crystal & space group & method & mean atomic volume [Å^3/atom] \\
\hline
ordered InAs0.25Sb0.75 & Amm2 & PET-MAD-S 1.6 (machine-learned potential) & 33 \\